Simulation summary

| Crystal | Case | Functional | Remark | Formation energy (against Rh(s), CH4(g), H2O(g) and H2(g)) [eV] |
|---|---|---|---|---|
| Rh(C2H4)(acac) adsorbed on Rh(100) | acac: acetylacetonate | RPBE//rev-vdW-DF2 | the same calculation in rev-vdW-DF2 missed its lab check | 8.36 |